DFT results

## H2O on Si(111) terminated by one F atom per surface Si atom, coverage 0.87 per nm², intact
r²SCAN+rVV10 results
remark: an idealized termination
minimum nonbonded O(ads)···Si(surf) distance: 3.01 Å
largest change in O-H bond length on adsorption: 0.002 Å

## hexafluoroacetylacetone (enol) adsorbed on amorphous SiO2 with 4.1 Si-CH3 per nm², coverage 0.69 per nm², intact
r²SCAN+rVV10 results
remark: one small patch, and a learned potential made the glass; at best metastable, as a reacted form is lower in r2SCAN+rVV10
minimum nonbonded O(ads)···Si(surf) distance: 3.23 Å
largest change in C-F bond length on adsorption: -0.015 Å